First-principles data

An O atom (neighbours In at 2.10 Å (which has 6 O), In at 2.12 Å (6 O), In at 2.13 Å (6 O)) in amorphous InGaZnO_x (In/Ga/Zn molar ratio 4/2/3) (no defects, quench #1, broadening = 1 eV, energy calibrated to expt. ZnO peak) was studied in r2SCAN with half a core hole (remark: such values missed their lab check; a learned potential made the glass), where its O K-edge XANES onset energy at σ = 0.25 Mb equals 531.38 eV, its O K-edge XAS intensity-weighted average energy (IWAE, 528–548 eV) equals 538.17 eV, its O K-edge XAS peak position (1st of 3 peaks) equals 533.3 eV, its energy of the 2nd of 3 peaks in the O K-edge XANES equals 538.4 eV and its oxygen K-edge NEXAFS peak position (3rd peak out of 3) equals 546.3 eV.
An O atom (neighbours Ga at 1.83 Å (which has 4 O), In at 2.09 Å (5 O), In at 2.19 Å (5 O)) in low-density a-InGaZnO₄ model with ρ = 5.24 g·cm⁻³ (no defects, quench #4, broadening = 1 eV, energy calibrated to expt. ZnO peak) was studied in r2SCAN with a full core hole (remark: such values missed their lab check; a learned potential made the glass), where its O K-edge XANES onset energy at σ = 0.25 Mb equals 531.64 eV, its O K-edge XAS intensity-weighted average energy (IWAE, 528–548 eV) equals 538.58 eV, its O K-edge XAS peak position (1st of 3 peaks) equals 533.0 eV, its energy of the 2nd of 3 peaks in the O K-edge XANES equals 536.7 eV and its oxygen K-edge NEXAFS peak position (3rd peak out of 3) equals 543.5 eV.
Within r2SCAN with a full core hole, an O atom (neighbours In at 2.06 Å (which has 5 O), In at 2.13 Å (5 O), In at 2.21 Å (5 O), In at 2.45 Å (5 O); 2.4 Å from the defect) at an O vacancy (charge +2; the missing O was bonded to 2 In and 2 Ga; nearest metals Ga at 2.2 Å, In at 2.3 Å, In at 2.5 Å, Ga at 2.8 Å and Zn at 3.3 Å) in amorphous In-Ga-Zn oxide (In:Ga:Zn = 4:1:1) (1 eV broadening, energy scale calibrated to ZnO's measured peak) (remark: such values missed their lab check; a learned potential made the glass; includes a lasting rearrangement of the glass) is found to have an O K-edge XANES onset energy at σ = 0.25 Mb of 531.49 eV, an O K-edge XAS intensity-weighted average energy (IWAE, 528–548 eV) of 538.16 eV, an O K-edge XAS peak position (1st of 3 peaks) of 532.9 eV, an energy of the 2nd of 3 peaks in the O K-edge XANES of 535.5 eV and an oxygen K-edge NEXAFS peak position (3rd peak out of 3) of 543.3 eV.
Within r2SCAN with half a core hole, an O atom (neighbours Zn at 1.92 Å (which has 4 O), In at 2.13 Å (5 O), Ga at 2.16 Å (4 O), In at 2.21 Å (6 O); 2.45 Å from the defect) at an O vacancy (charge 0; the missing O was bonded to 2 Ga and 1 Zn; nearest metals Ga at 1.6 Å, Ga at 1.6 Å, Zn at 2.4 Å, Zn at 3.2 Å and Zn at 3.6 Å) in amorphous InGaZnO_x (In/Ga/Zn molar ratio 1/1/2) (smeared by 1 eV, energy axis anchored to the peak position measured for ZnO) (remark: such values missed their lab check; a learned potential made the glass) is found to have an O K-edge XANES onset energy at σ = 0.25 Mb of 531.75 eV, an O K-edge XAS intensity-weighted average energy (IWAE, 528–548 eV) of 538.42 eV, an O K-edge XAS peak position (1st of 2 peaks) of 533.6 eV and an energy of the 2nd of 2 peaks in the O K-edge XANES of 539.7 eV.
Within r2SCAN with half a core hole, an O atom (neighbours Ga at 1.87 Å (which has 5 O), Zn at 1.97 Å (4 O), In at 2.23 Å (5 O), In at 2.31 Å (6 O); 2.96 Å from the defect) at an O vacancy (charge 0; the missing O was bonded to 2 In and 2 Zn; nearest metals Zn at 1.6 Å, Zn at 1.7 Å, In at 1.9 Å, In at 2.6 Å and Ga at 3.4 Å) in amorphous InGaZnO_x (In/Ga/Zn molar ratio 2/1/2) (smeared by 1 eV, energy axis anchored to the peak position measured for ZnO) (remark: such values missed their lab check; a learned potential made the glass) is found to have an O K-edge XANES onset energy at σ = 0.25 Mb of 531.98 eV, an O K-edge XAS intensity-weighted average energy (IWAE, 528–548 eV) of 538.79 eV, an O K-edge XAS peak position (1st of 3 peaks) of 535.2 eV, an energy of the 2nd of 3 peaks in the O K-edge XANES of 538.1 eV and an oxygen K-edge NEXAFS peak position (3rd peak out of 3) of 547.0 eV.
An O atom (neighbours Ga at 1.83 Å (which has 4 O), Ga at 1.84 Å (4 O)) in amorphous In-Ga-Zn oxide (In:Ga:Zn = 1:3:2) (defect-free, quenched sample 3, 1 eV broadening, energy scale calibrated to ZnO's measured peak) was studied in r2SCAN with a full core hole (remark: such values missed their lab check; a learned potential made the glass), where its O K-edge XANES onset energy at σ = 0.25 Mb equals 531.82 eV, its O K-edge XAS intensity-weighted average energy (IWAE, 528–548 eV) equals 538.25 eV, its O K-edge XAS peak position (1st of 3 peaks) equals 533.6 eV, its energy of the 2nd of 3 peaks in the O K-edge XANES equals 536.1 eV and its oxygen K-edge NEXAFS peak position (3rd peak out of 3) equals 539.4 eV.
An O atom (neighbours Zn at 2.08 Å (which has 4 O), Zn at 2.12 Å (5 O), In at 2.15 Å (6 O), In at 2.18 Å (6 O)) in amorphous InGaZnO_x (In/Ga/Zn molar ratio 1/1/4) (no defects, quench #2, broadening = 1 eV, energy calibrated to expt. ZnO peak) was studied in r2SCAN with half a core hole (remark: such values missed their lab check; a learned potential made the glass), where its O K-edge XANES onset energy at σ = 0.25 Mb equals 531.28 eV, its O K-edge XAS intensity-weighted average energy (IWAE, 528–548 eV) equals 538.37 eV, its O K-edge XAS peak position (1st of 3 peaks) equals 533.5 eV, its energy of the 2nd of 3 peaks in the O K-edge XANES equals 537.0 eV and its oxygen K-edge NEXAFS peak position (3rd peak out of 3) equals 539.9 eV.
Within r2SCAN with a full core hole, an O atom (of a hydroxyl; neighbours In at 2.20 Å (which has 6 O), In at 2.23 Å (6 O), In at 2.27 Å (5 O); H at 0.999 Å; 1.0 Å from the defect) at interstitial H (charge +1; as a hydroxyl; nearest metals In at 2.6 Å, In at 2.6 Å, In at 2.7 Å, Ga at 2.8 Å and Ga at 2.9 Å) in amorphous In-Ga-Zn oxide (In:Ga:Zn = 3:1:2) (1 eV broadening, energy scale calibrated to ZnO's measured peak) (remark: such values missed their lab check; a learned potential made the glass) is found to have an O K-edge XANES onset energy at σ = 0.25 Mb of 533.35 eV, an O K-edge XAS intensity-weighted average energy (IWAE, 528–548 eV) of 539.37 eV, an O K-edge XAS peak position (1st of 2 peaks) of 534.8 eV and an energy of the 2nd of 2 peaks in the O K-edge XANES of 539.3 eV.
An O atom (neighbours Ga at 1.86 Å (which has 5 O), Ga at 1.88 Å (4 O), Zn at 2.13 Å (5 O)) in amorphous InGaZnO_x (In/Ga/Zn molar ratio 2/2/1) (no defects, quench #2, broadening = 1 eV, energy calibrated to expt. ZnO peak) was studied in r2SCAN with half a core hole (remark: such values missed their lab check; a learned potential made the glass), where its O K-edge XANES onset energy at σ = 0.25 Mb equals 532.12 eV, its O K-edge XAS intensity-weighted average energy (IWAE, 528–548 eV) equals 538.97 eV, its O K-edge XAS peak position (1st of 3 peaks) equals 536.6 eV, its energy of the 2nd of 3 peaks in the O K-edge XANES equals 538.3 eV and its oxygen K-edge NEXAFS peak position (3rd peak out of 3) equals 545.5 eV.
An O atom (neighbours In at 2.16 Å (which has 5 O), In at 2.16 Å (5 O), In at 2.23 Å (5 O), In at 2.28 Å (5 O); 2.29 Å from the defect) at an O vacancy (charge +2; the missing O was bonded to 4 In; nearest metals In at 2.2 Å, In at 2.4 Å, In at 2.4 Å, In at 2.7 Å and In at 4.0 Å) in amorphous In2O3 (1 eV broadening, energy scale calibrated to ZnO's measured peak) was studied in r2SCAN with a full core hole (remark: such values missed their lab check; a learned potential made the glass), where its O K-edge XANES onset energy at σ = 0.25 Mb equals 531.65 eV, its O K-edge XAS intensity-weighted average energy (IWAE, 528–548 eV) equals 538.25 eV, its O K-edge XAS peak position (1st of 2 peaks) equals 533.6 eV and its energy of the 2nd of 2 peaks in the O K-edge XANES equals 539.3 eV.
Within r2SCAN with a full core hole, an O atom (neighbours Zn at 2.04 Å (which has 4 O), In at 2.15 Å (6 O), In at 2.18 Å (6 O), In at 2.41 Å (6 O)) in amorphous InZnO_x (In/Zn = 1/1) (no defects, quench #4, broadening = 1 eV, energy calibrated to expt. ZnO peak) (remark: such values missed their lab check; a learned potential made the glass) is found to have an O K-edge XANES onset energy at σ = 0.25 Mb of 531.67 eV, an O K-edge XAS intensity-weighted average energy (IWAE, 528–548 eV) of 537.87 eV, an O K-edge XAS peak position (1st of 3 peaks) of 534.2 eV, an energy of the 2nd of 3 peaks in the O K-edge XANES of 536.5 eV and an oxygen K-edge NEXAFS peak position (3rd peak out of 3) of 538.8 eV.
An O atom (neighbours In at 2.05 Å (which has 4 O), Zn at 2.12 Å (4 O), Zn at 2.14 Å (5 O), Zn at 2.19 Å (5 O); 2.74 Å from the defect) at an O vacancy (charge 0; the missing O was bonded to 1 In and 3 Zn; nearest metals In at 1.7 Å, Zn at 1.8 Å, Zn at 1.9 Å, Zn at 2.3 Å and Zn at 3.4 Å) in amorphous InZnO_x (In/Zn = 1/3) (smeared by 1 eV, energy axis anchored to the peak position measured for ZnO) was studied in LAK with a full core hole on r2SCAN geometries (remark: such values missed their lab check; a learned potential made the glass), where its O K-edge XANES onset energy at σ = 0.25 Mb equals 530.52 eV, its O K-edge XAS intensity-weighted average energy (IWAE, 528–548 eV) equals 537.86 eV, its O K-edge XAS peak position (1st of 4 peaks) equals 533.8 eV, its energy of the 2nd of 4 peaks in the O K-edge XANES equals 535.2 eV, its oxygen K-edge NEXAFS peak position (3rd peak out of 4) equals 536.6 eV and its O K-edge XAS peak position (4th of 4 peaks) equals 543.7 eV.
A random O atom in amorphous InGaZnO_x (In/Ga/Zn molar ratio 10/1/1) (no defects introduced) was studied in r2SCAN with a full core hole (remark: such values missed their lab check; a learned potential made the glass), where its O K-edge absorption onset averaged over the 5 sites bonded to 3 In and 1 Ga (0.25 Mb threshold, 1 eV broadening, calibrated to the measured ZnO peak) equals 531.97 eV, its O K-edge absorption onset averaged over the 4 sites bonded to 3 In and 1 Zn (0.25 Mb threshold, 1 eV broadening, calibrated to the measured ZnO peak) equals 531.61 eV, its 8-site average of the K-shell photoabsorption threshold E_th of O in 4-fold In coordination (0.25 Mb crossing, 1 eV smearing, calibrated to the experimental ZnO peak position) equals 531.45 eV, its intensity-weighted mean energy of O K-edge absorption in the 528–548 eV range, averaged over 32 sites, with spectra broadened by 1 eV and calibrated to the measured peak of ZnO equals 538.31 eV, its centre of gravity of the oxygen K-edge X-ray absorption from 528 to 548 eV, with 1 eV broadening and the energy scale set by the measured ZnO peak, smallest of 32 site values equals 537.80 eV and its spectral centre of mass of the O K-edge absorption (528 to 548 eV, 1 eV smearing, calibrated using the measured peak of ZnO, maximum among 32 sites) equals 538.85 eV.
Within r2SCAN with half a core hole, an O atom (neighbours Ga at 1.83 Å (which has 4 O), Ga at 1.83 Å (4 O), Ga at 2.02 Å (6 O)) in amorphous Ga₂O₃ (no defects, quench #1, broadening = 1 eV, energy calibrated to expt. ZnO peak) (remark: such values missed their lab check; a learned potential made the glass) is found to have an O K-edge XANES onset energy at σ = 0.25 Mb of 532.77 eV, an O K-edge XAS intensity-weighted average energy (IWAE, 528–548 eV) of 539.49 eV, an O K-edge XAS peak position (1st of 3 peaks) of 537.3 eV, an energy of the 2nd of 3 peaks in the O K-edge XANES of 539.8 eV and an oxygen K-edge NEXAFS peak position (3rd peak out of 3) of 545.7 eV.
Within LAK with a full core hole on r2SCAN geometries, an O atom (neighbours Ga at 1.94 Å (which has 5 O), Zn at 1.99 Å (5 O), In at 2.07 Å (6 O), In at 2.20 Å (5 O)) in amorphous In-Ga-Zn oxide (In:Ga:Zn = 5:1:6) (defect-free, quenched sample 3, rearranged to a lower form, 1 eV broadening, energy scale calibrated to ZnO's measured peak) (remark: such values missed their lab check; a learned potential made the glass) is found to have an O K-edge XANES onset energy at σ = 0.25 Mb of 532.14 eV, an O K-edge XAS intensity-weighted average energy (IWAE, 528–548 eV) of 538.68 eV, an O K-edge XAS peak position (1st of 2 peaks) of 534.2 eV and an energy of the 2nd of 2 peaks in the O K-edge XANES of 535.7 eV.
Within r2SCAN with half a core hole, an O atom (of a hydroxyl; neighbours Ga at 1.95 Å (which has 5 O), In at 2.09 Å (6 O), In at 2.49 Å (6 O); H at 0.971 Å; 0.97 Å from the defect) at interstitial H (charge +1; as a hydroxyl; nearest metals Ga at 2.5 Å, Ga at 2.6 Å, In at 2.7 Å, In at 3.0 Å and In at 3.0 Å) in amorphous In-Ga oxide (In:Ga = 1:1) (1 eV broadening, energy scale calibrated to ZnO's measured peak) (remark: such values missed their lab check; a learned potential made the glass) is found to have an O K-edge XANES onset energy at σ = 0.25 Mb of 534.15 eV, an O K-edge XAS intensity-weighted average energy (IWAE, 528–548 eV) of 540.51 eV, an O K-edge XAS peak position (1st of 3 peaks) of 537.1 eV, an energy of the 2nd of 3 peaks in the O K-edge XANES of 540.8 eV and an oxygen K-edge NEXAFS peak position (3rd peak out of 3) of 543.5 eV.
An O atom (neighbours Ga at 1.86 Å (which has 4 O), Zn at 1.98 Å (4 O), In at 2.19 Å (6 O), In at 2.21 Å (5 O); 3.99 Å from the defect) at an O vacancy (charge 0; the missing O was bonded to 3 In and 1 Zn; nearest metals In at 1.7 Å, In at 1.9 Å, Zn at 2.2 Å, In at 2.7 Å and In at 3.5 Å) in amorphous InGaZnO_x (In/Ga/Zn molar ratio 5/1/3) (smeared by 1 eV, energy axis anchored to the peak position measured for ZnO) was studied in r2SCAN with a full core hole (remark: such values missed their lab check; a learned potential made the glass), where its O K-edge XANES onset energy at σ = 0.25 Mb equals 532.50 eV, its O K-edge XAS intensity-weighted average energy (IWAE, 528–548 eV) equals 538.80 eV, its O K-edge XAS peak position (1st of 2 peaks) equals 534.6 eV and its energy of the 2nd of 2 peaks in the O K-edge XANES equals 543.7 eV.
Within LAK with a full core hole on r2SCAN geometries, the O atom (of those within 4 Å) whose 1s level changes most at an O vacancy (charge +2) in amorphous In-Ga-Zn oxide (In:Ga:Zn = 1:2:1) (remark: such values missed their lab check; a learned potential made the glass; some sites include a lasting rearrangement of the glass) is found to have a ⟨E_onset⟩ of the O K edge (mean of 16 sites, σ_abs = 0.25 Mb, broadening 1 eV, aligned to exp. ZnO peak) of 532.06 eV, a lower end of the range of oxygen K-edge onsets across 16 sites (defined at 0.25 Mb, 1 eV spectral broadening, energy axis calibrated with the measured ZnO peak) of 531.40 eV, an oxygen K-edge X-ray absorption threshold, highest of 16 sites, taken where the cross section reaches 0.25 Mb with 1 eV broadening and calibration against the measured peak of ZnO of 532.73 eV, a 1σ width of the distribution of O K-edge absorption onset energies over 16 sites of 0.42 eV, an intensity-weighted mean energy of O K-edge absorption in the 528–548 eV range, averaged over 16 sites, with spectra broadened by 1 eV and calibrated to the measured peak of ZnO of 538.53 eV and a centre of gravity of the oxygen K-edge X-ray absorption from 528 to 548 eV, with 1 eV broadening and the energy scale set by the measured ZnO peak, smallest of 16 site values of 538.15 eV.
The mean spectrum of 32 random O atoms in amorphous InGaZnO_x (In/Ga/Zn molar ratio 2/1/1) (pristine structure, 1 eV smearing, energy scale set by matching the ZnO peak to experiment) was studied in LAK with a full core hole on r2SCAN geometries (remark: such values missed their lab check; a learned potential made the glass), where its O K-edge XANES onset energy at σ = 0.25 Mb equals 531.63 eV, its O K-edge XAS intensity-weighted average energy (IWAE, 528–548 eV) equals 538.40 eV, its O K-edge XAS peak position (1st of 2 peaks) equals 533.6 eV and its energy of the 2nd of 2 peaks in the O K-edge XANES equals 537.7 eV.